Calculated properties

compound	functional	remark	log10 of the upper limit to the high-pressure rate constant (cm³ molecule⁻¹ s⁻¹) for the singlet pathway at 100 °C	log10 of the upper limit to the high-pressure rate constant (cm³ molecule⁻¹ s⁻¹) for the singlet pathway at 200 °C	log10 of the upper limit to the high-pressure rate constant (cm³ molecule⁻¹ s⁻¹) for the singlet pathway at 300 °C	log10 of the upper limit to the high-pressure rate constant (cm³ molecule⁻¹ s⁻¹) for the singlet pathway at 400 °C
bimolecular oxidative-addition reaction between Mo(CH2CHCHCH2)2(g) and SiH4(g) producing MoH(CH2CHCHCH2)2(SiH3)(g)	collision theory for hard spheres 5 Å across	not checked against measurements; no saddle was found, and the real rate may be far lower; needs a change of spin, so may be far slower; another path, which needs no crossing of spins, may set the rate; may be far slower at low pressure	-9.4	-9.3	-9.3	-9.2